With r²SCAN+rVV10, we obtain for a (001)-oriented SrRuO₃/P4mm-BaTiO₃/SrRuO₃ heterostructure with RuO₂-terminated electrodes under short-circuit boundary conditions (17 cation planes thick, ending in BaO, cubic perovskite SrRuO3 strained to fit the film, abrupt single-domain model, with Pb in place of all the outermost cations at its top interface, polarized away from the top interface) (remark: not checked against measurements; a band edge is near the Fermi level in r2SCAN+rVV10, so carriers may spill into the film; sensitive to spin in the reference capacitor) a shift in the top-electrode electron injection barrier, referenced to the stoichiometric interface of -0.15 eV. With LDA on r²SCAN+rVV10 geometries, we obtain for a tetragonal PbTiO₃(001) thin film (space group P4mm) with platinum (001) top and bottom electrodes shorted together (17 cation planes thick, ending in PbO, fcc Pt strained to fit the film, abrupt single-domain model, with Sr in place of all the outermost cations at its top interface, polarized away from the top interface) (remark: not checked against measurements) a shift in the top-electrode electron injection barrier, referenced to the stoichiometric interface of 0.22 eV. Calculations on a shorted capacitor of polar (Pca21) Hf0.5Zr0.5O2 (111) between Ru(0001) electrodes (6 cation planes thick, ordered alloy, hcp Ru strained to fit the film, abrupt single-domain model, polarization counted from cubic fluorite, with Ta in place of all the outermost cations and 1/2 O added for each outermost cation at its top interface, polarized toward the top interface) with RPBE on r²SCAN+rVV10 geometries (remark: not checked against measurements; the film became distorted at an interface) yield a shift in the top-electrode electron injection barrier, referenced to the stoichiometric interface of -0.67 eV. Calculations on the Mo/o-Hf₀.₅Zr₀.₅O₂/Mo stack in short circuit ((001)-oriented Pca2_1 film, (110)-oriented metal) (8 cation planes thick, ordered alloy, bcc Mo strained to fit the film, abrupt single-domain model, polarization counted from cubic fluorite, with Nb in place of all the outermost cations and 1/2 O added for each outermost cation at its top interface, polarized toward the top interface) with PBEsol on r²SCAN+rVV10 geometries (remark: not checked against measurements) yield a shift in the top-electrode electron injection barrier, referenced to the stoichiometric interface of 0.22 eV. With LDA on r²SCAN+rVV10 geometries, we obtain for a (001)-oriented SrRuO₃/P4mm-PbTiO₃/SrRuO₃ heterostructure with SrO-terminated electrodes under short-circuit boundary conditions (17 cation planes thick, ending in TiO2, cubic perovskite SrRuO3 strained to fit the film, abrupt single-domain model, with Zr in place of all the outermost cations at its top interface, polarized toward the top interface) (remark: not checked against measurements; sensitive to spin; a band edge is near the Fermi level in r2SCAN+rVV10, so carriers may spill into the film; sensitive to spin in the reference capacitor; carriers spilled into the film in r2SCAN+rVV10, so barriers and fields reflect a pinned band edge, not the interface in the reference capacitor) a shift in the top-electrode electron injection barrier, referenced to the stoichiometric interface of 0.11 eV. Calculations on the W/o-Hf₀.₅Zr₀.₅O₂/W stack in short circuit ((001)-oriented Pca2_1 film, (110)-oriented metal) (8 cation planes thick, ordered alloy, bcc W strained to fit the film, abrupt single-domain model, polarization counted from cubic fluorite, with Ti in place of all the outermost cations at its top interface, polarized toward the top interface) with TASK on r²SCAN+rVV10 geometries (remark: not checked against measurements) yield a shift in the top-electrode electron injection barrier, referenced to the stoichiometric interface of 0.15 eV. With RPBE on r²SCAN+rVV10 geometries, we obtain for a shorted capacitor of polar (Pca21) Hf0.5Zr0.5O2 (001) between Ti-ended TiN(111) electrodes (8 cation planes thick, ordered alloy, rock-salt TiN strained to fit the film, abrupt single-domain model, polarization counted from cubic fluorite, with 1/2 O added for each outermost cation at its top interface, polarized away from the top interface) (remark: not checked against measurements; the film became distorted at an interface; the reference film became distorted at an interface) a shift in the top-electrode electron injection barrier, referenced to the stoichiometric interface of -0.15 eV. With TASK on r²SCAN+rVV10 geometries, we obtain for a wurtzite-type Al₀.₆₇Sc₀.₃₃N(0001) capacitor with Ti-terminated TiN(111) electrodes at zero bias (8 cation planes thick, ordered alloy with zigzag chains of the rarer cation, rock-salt TiN strained to fit the film, single domain, with 1/3 N added for each outermost cation at its top interface, polarized toward the top interface) (remark: not checked against measurements; the electrode is strained by up to 5.6%) a shift in the top-electrode electron injection barrier, referenced to the stoichiometric interface of -0.13 eV. Calculations on a wurtzite Al₀.₆₇Sc₀.₃₃N(0001) thin-film capacitor with its top and bottom Al(111) electrodes shorted together (8 cation planes thick, ordered alloy with zigzag chains of the rarer cation, fcc Al strained to fit the film, abrupt single-domain model, with 1/3 N removed and 1/3 O added for each outermost cation at its top interface, polarized toward the top interface) with LDA on r²SCAN+rVV10 geometries (remark: not checked against measurements; an electrode reconstructed; a band edge may be pinned at the Fermi level; an electrode reconstructed in the reference capacitor) yield a shift in the top-electrode electron injection barrier, referenced to the stoichiometric interface of -0.62 eV. With r²SCAN+rVV10, we obtain for a wurtzite Al₀.₆₇Sc₀.₃₃N(0001) thin-film capacitor with its top and bottom Pt(111) electrodes shorted together (8 cation planes thick, ordered alloy with zigzag chains of the rarer cation, fcc Pt strained to fit the film, abrupt single-domain model, with Si in place of all the outermost cations at its top interface, polarized toward the top interface) (remark: not checked against measurements; an electrode reconstructed) a shift in the top-electrode electron injection barrier, referenced to the stoichiometric interface of 0.22 eV. With RPBE on r²SCAN+rVV10 geometries, we obtain for FE Hf₀.₅Zr₀.₅O₂(001) (Pca2_1) between Si-terminated CoSi₂(001) plates with no voltage across them (8 cation planes thick, ordered alloy, fluorite-type CoSi2 strained to fit the film, abrupt single-domain model, polarization counted from cubic fluorite, with 1 O removed for each outermost cation at its top interface, polarized away from the top interface) (remark: not checked against measurements; the electrode is strained by up to 5.1%) a shift in the top-electrode electron injection barrier, referenced to the stoichiometric interface of -0.03 eV.